First-principles data

Within r2SCAN, the (10-10) surface of Ba2PdSn6 (space group P-3m1) (17.8 Å film) is found to have a surface energy of 0.37 J/m2.

The (11-20) facet of hexagonal CaCuSb (space group P63/mmc, no. 194) (6.6-Å-thick slab) was studied in r2SCAN, where its surface energy equals 0.98 J/m2.